DFT results

We ran r2SCAN on Pd6AlGe [P4/mmm, #123] and found that its ⟨q_Bader⟩(Pd) is -0.38 e, its ⟨q_Bader⟩(Al) is 1.77 e and its ⟨q_Bader⟩(Ge) is 0.48 e.